Simulation summary

compound, symmetry, case, method, result
NaTlOsBr6, P-31c, -, r2SCAN+rVV10, absolute local spin moment on Os including SOC 1.10 Bohr magnetons
Ge3Ir4RhY2, P-4m2, iridium-193 Mössbauer spectra, r2SCAN, average Mössbauer isomer shift (IS) referenced to iridium metal 0.14 mm/s
CsAgTiCl6, P312, -, r2SCAN+rVV10, mean atomic volume 32.1 Å^3/atom
AsCl6CsGe, P312, -, r2SCAN, r2SCAN band gap without spin-orbit coupling 3.23 eV
Cs2CuSbBr6, Fm-3m, -, r2SCAN+rVV10, electric field gradient Vzz at Cs 0.00 ×10²¹ V/m²; electric field gradient Vzz at Cu 0.00 ×10²¹ V/m²; electric field gradient Vzz at Sb 0.00 ×10²¹ V/m²; electric field gradient Vzz at Br 32.1 ×10²¹ V/m²; quadrupole asymmetry parameter for bromine 0.00; modulus of the bromine nuclear quadrupole coupling e²Qq/h 240 MHz
B4MoTh, Cmmm, -, r2SCAN, electric field gradient Vzz at Th -9.95 ×10²¹ V/m²; quadrupole asymmetry parameter for thorium 0.77; modulus of the thorium nuclear quadrupole coupling e²Qq/h 748 MHz; highest nuclear quadrupole resonance frequency of thorium 206 MHz; electric field gradient Vzz at Mo 2.36 ×10²¹ V/m²; quadrupole asymmetry parameter for molybdenum 0.11
Au6Ga2Mn, C2/c, -, r2SCAN, Ga 4p orbital occupancy per atom 2.4; occupied Ga 4p band centre relative to EF -4.22 eV
CaP2RhRu, I-4m2, -, r2SCAN, ρλ along the worst axis 19.3 ×10⁻¹⁶ Ω m²